Calculations on trigonal CdHgSe2 (space group P3m1) (uniaxial strain ∥ [1-100]: +2.4%, transverse dimensions constant) with Stillinger-Weber (force field) yield an energy relative to the unstrained cell of 4.249 meV/atom and a uniaxial stress, positive in tension of 2.000 GPa.
With MACE-MPA-0 (machine-learned potential), we obtain for cubic NaSn3 (space group Pm-3m) (+1.2% [001] uniaxial strain) an energy relative to the unstrained cell of 0.355 meV/atom and a uniaxial stress, positive in tension of 0.359 GPa.
Calculations on rhombohedral Ge3Si (space group R-3m) ((0001) biaxial strain, ε = +2%) with SevenNet-0 (machine-learned potential) yield an energy relative to the unstrained cell of 4.802 meV/atom and a mean in-plane stress, positive in tension of 1.671 GPa.
With DFT-PBEsol, we obtain for monoclinic Bi3SbSe3Te3 (space group Cm) ((001) biaxial strain, ε = +3%) an energy relative to the unstrained cell of 8.145 meV/atom and a mean in-plane stress, positive in tension of 1.388 GPa.
Calculations on tetragonal TaNbCo6 (space group P4/mmm) ([110], [001] shear strain component = +0.75%) with MACE-MPA-0 (machine-learned potential) yield an energy relative to the unstrained cell of 0.314 meV/atom and a shear stress of 1.105 GPa.
With PET-OMAD-S+D3(BJ) (machine-learned potential), we obtain for rhombohedral Li6SbBi (space group R-3m) (+1% equibiaxial strain in (0001), other strain components zero) an energy relative to the unstrained cell of 1.060 meV/atom and a mean in-plane stress, positive in tension of 1.009 GPa.
With rigid-ion Morse (force field), we obtain for cubic SrTiO3 (+1% [001] uniaxial strain) an energy relative to the unstrained cell of 0.624 meV/atom and a uniaxial stress, positive in tension of 1.641 GPa.
Calculations on rhombohedral CoNi2Cu2 (space group R-3m) ((10-10) biaxial strain, ε = -0.5%) with PET-OMat-S (machine-learned potential) yield an energy relative to the unstrained cell of 0.540 meV/atom and a mean in-plane stress, positive in tension of -1.552 GPa.
With DFT-PBE, we obtain for rhombohedral KLi6BiO6 (space group R-3m) (+1.5% [1-100] uniaxial strain) an energy relative to the unstrained cell of 0.667 meV/atom and a uniaxial stress, positive in tension of 1.513 GPa.
With CHGNet 0.3.0 (machine-learned potential), we obtain for orthorhombic HfTaSi (space group Amm2) (+1.5% [010] uniaxial strain) an energy relative to the unstrained cell of 0.933 meV/atom and a uniaxial stress, positive in tension of 1.122 GPa.
With GFN1-xTB (tight binding), we obtain for trigonal WMo3S4Se4 (space group P3m1) ((0001) biaxial strain, ε = +2.4%) (remark: doubtful: it relaxed to a cell whose proportions differ from the given one's by over 8%) an energy relative to the unstrained cell of 11.60 meV/atom and a mean in-plane stress, positive in tension of 4.021 GPa.
With PET-OMat-S (machine-learned potential), we obtain for orthorhombic Ta2O5 (space group Pmm2) (+1% [001] uniaxial strain) an energy relative to the unstrained cell of 1.079 meV/atom and a uniaxial stress, positive in tension of 2.715 GPa.
With rev-vdW-DF2, we obtain for rhombohedral GeSb2SeTe3 (space group R3m) (-0.75% [11-20] uniaxial strain) an energy relative to the unstrained cell of 0.300 meV/atom and a uniaxial stress, positive in tension of -0.413 GPa.
Calculations on orthorhombic Pt5NiGe3Si (space group Amm2) (-1% [100] uniaxial strain) with MACE-MPA-0 (machine-learned potential) yield an energy relative to the unstrained cell of 1.029 meV/atom and a uniaxial stress, positive in tension of -2.115 GPa.
Calculations on rhombohedral PdCoOS (space group R3m) (-1.2% [0001] uniaxial strain) with DFT-PBEsol yield an energy relative to the unstrained cell of 2.138 meV/atom and a uniaxial stress, positive in tension of -4.732 GPa.
With PET-OMat-S (machine-learned potential), we obtain for orthorhombic Au3Cu3Sn2 (space group Amm2) (+1.5% [100] uniaxial strain) an energy relative to the unstrained cell of 0.439 meV/atom and a uniaxial stress, positive in tension of 0.548 GPa.
With rev-vdW-DF2, we obtain for WMoSe2Te2 (space group P3m1) (+1.5% biaxial strain in the (0001) plane) an energy relative to the unstrained cell of 5.352 meV/atom and a mean in-plane stress, positive in tension of 2.546 GPa.
With rigid-ion Morse (force field), we obtain for Mg2SnGeO6 (space group R3) (-0.8% uniaxial strain along [1-100]) an energy relative to the unstrained cell of 0.557 meV/atom and a uniaxial stress, positive in tension of -2.100 GPa.
With GFN1-xTB (tight binding), we obtain for rhombohedral CoNi3Si8 (space group R-3m) ((0001) biaxial strain, ε = +1%) an energy relative to the unstrained cell of 1.397 meV/atom and a mean in-plane stress, positive in tension of 1.519 GPa.
Calculations on tetragonal TaWC2 (space group P4/mmm) ((001) biaxial strain, ε = -1.2%) with DFT-r2SCAN (remark: doubtful) yield an energy relative to the unstrained cell of 8.980 meV/atom.
Calculations on W3MoO12 (space group I4mm) (+1.2% biaxial strain in the (001) plane) with DFT-PBEsol yield an energy relative to the unstrained cell of 5.400 meV/atom and a mean in-plane stress, positive in tension of 5.459 GPa.
With MACE-MPA-0+D3(BJ) (machine-learned potential), we obtain for rock-salt AgCl (space group Fm-3m) (+1.5% shear strain between [001] and [110]) an energy relative to the unstrained cell of 0.064 meV/atom and a shear stress of 0.064 GPa.
With MACE-MPA-0+D3(BJ) (machine-learned potential), we obtain for trigonal YLuAl2O6 (space group P-3m1) ((0001) biaxial strain, ε = +0.8%) an energy relative to the unstrained cell of 0.959 meV/atom and a mean in-plane stress, positive in tension of 1.659 GPa.
Calculations on monoclinic CdZn2SSe2 (space group Cm) (-1% [100] uniaxial strain) with DFT-PBE yield an energy relative to the unstrained cell of 0.653 meV/atom and a uniaxial stress, positive in tension of -0.798 GPa.
Calculations on tetragonal Cr2HfCN2 (space group I4/mmm) ([110], [001] shear strain component = +4.5%) with MACE-MPA-0 (machine-learned potential) (remark: not the ground state) yield an energy relative to the unstrained cell of 2.114 meV/atom and a shear stress of 2.246 GPa.
With MACE-MPA-0 (machine-learned potential), we obtain for Na2Pt (space group P63/mmc) (+0.5% biaxial strain in the (10-10) plane) an energy relative to the unstrained cell of 0.079 meV/atom and a mean in-plane stress, positive in tension of 0.121 GPa.
Calculations on rhombohedral TaWMoN3 (space group R3) ((0001) biaxial strain, ε = +1.5%) with DFT-PBEsol yield an energy relative to the unstrained cell of 9.634 meV/atom and a mean in-plane stress, positive in tension of 10.03 GPa.
With DFT (LDA), we obtain for rhombohedral CdZnSe2 (space group R3m) ((0001) biaxial strain, ε = -1%) an energy relative to the unstrained cell of 1.791 meV/atom and a mean in-plane stress, positive in tension of -1.075 GPa.
With SevenNet-0 (machine-learned potential), we obtain for cubic MnGa4 (space group Im-3m) (+1.5% [111] uniaxial strain) an energy relative to the unstrained cell of 0.991 meV/atom and a uniaxial stress, positive in tension of 1.203 GPa.
Calculations on a nanosheet of In2PBr (biaxially strained in plane by +2.4%) with PBE+D3(BJ) yield an energy relative to the unstrained cell of 7.052 meV/atom and a mean in-plane stress, positive in tension of 1.706 N/m.
With DFT-PBE, we obtain for In4GaSb5 (space group R3m) (-1% uniaxial strain along [11-20]) an energy relative to the unstrained cell of 0.589 meV/atom and a uniaxial stress, positive in tension of -0.533 GPa.
With DFT-PBEsol, we obtain for monoclinic Mg2GeO2Se2 (space group Cm) (uniaxial strain ∥ [010]: -4.5%, transverse dimensions constant) an energy relative to the unstrained cell of 12.13 meV/atom and a uniaxial stress, positive in tension of -4.020 GPa.